Simulation summary

RPBE at r2SCAN's lattice run on zinc-blende CdTe [F-43m], P on Te's site next to a vacancy of Cd, charge -2, C3v symmetry finished: mean P–Cd distance over 3 neighbors of the defect P atom in a 64-site cell with one k-point = 2.528 Å
LDA run on HfO₂ in the polar orthorhombic phase (space group Pca2_1, No. 29) with uncompensated V_O on 3.12% of O sites, (111)-oriented film under +2% in-plane biaxial strain, Hf₃₂O₆₂ cell, homogeneous switching through the tetragonal structure (remark: the same calculation in r2SCAN+rVV10 missed its lab check; the tetragonal structure is distorted; real films switch at far lower fields) finished: intrinsic Ec from the steepest slope of the path (forward) = 16.4 MV/cm, intrinsic Ec from the steepest slope of the path (backward) = 17.1 MV/cm